Crystal, Case, Theory, Remark, Result
oxygen vacancy with added hydrogen near the interface between HfO2 and (001) silicon, "6.5 Å into the amorphous HfO2 from interface 1, the upper (001) face of silicon against HfO2", r2SCAN, one site in one model; one charge is only metastable; the passivant doesn't stay bonded at the defect; an unsure charge correction; its depth differs with its charge; the same calculation in HSE06 missed its lab check, "ε(+3/+1) − E_VBM, Si -0.38 eV"
O vacancy with added 2 H near the interface of Al-doped HfO2/SiO2 on Si(001), "0.5 Å into the amorphous SiO2 from interface 2, the first interface of SiO2 with HfO2", HISS, one site in one model; one charge is only metastable; the passivant doesn't stay bonded at the defect; the same calculation in HSE06 missed its lab check, "ε(+2/0) − E_VBM, Si -0.27 eV"
regular Si-Si bond with added H and NH2 near the interface of nitrided SiO2 on Si(001), "d_int = 1.2 Å (in Si, from interface #1)", TASK, one site in one model; one charge is only metastable; a lower structure may be missing; the same calculation in HSE06 missed its lab check, "ε(+2/+1) − E_VBM, Si -0.01 eV; ε(+2/0) − E_VBM, Si -0.58 eV; ε(+1/0) − E_VBM, Si -1.15 eV"
interstitial hydrogen near the interface between Si4O5N2 and Si(001), "interface 2, 8.2 Å deep in Si, 2 bonded Si neighbours when charged +1, 1 when charged -1", r2SCAN, one site in one model; a metastable level in HSE06; its depth differs with its charge; the same calculation in HSE06 missed its lab check, "ε(0/-1) − E_VBM, Si 0.61 eV"